DFT results

crystal & symmetry & theory & result \\
\hline
Hg$_{4}$LiMgSc$_{2}$ & R$\bar{3}$m & DFT (r2SCAN) & Drude plasma frequency 5.03 eV; rms band velocity at the Fermi level 7.35 ×10⁵ m/s; ρ$_{0λ}$ product 14.9 ×10⁻¹⁶ Ω m²; lowest plasma frequency ω$_{p}$ 4.95 eV; largest principal value of ω$_{p}$ 5.07 eV; ρλ along the most favorable axis 14.6 ×10⁻¹⁶ Ω m² \\
Sc2MgO & R-3m & DFT (r2SCAN) & second-order elastic constant C$_{11}$ 180 GPa; second-order elastic constant C$_{12}$ 34.8 GPa; second-order elastic constant C$_{13}$ 36.2 GPa; second-order elastic constant C$_{33}$ 157 GPa; second-order elastic constant C$_{44}$ 31.9 GPa; second-order elastic constant C$_{14}$ 30.5 GPa \\
Br$_{8}$RaSn$_{3}$ & R$\bar{3}$m & r2SCAN+rVV10 & average volume per atom 36 Å³ per atom \\
BiLa$_{5}$S$_{4}$ & I4/mmm & r2SCAN+rVV10 & DOS at the Fermi level (SOC included) 0.49 per eV per atom \\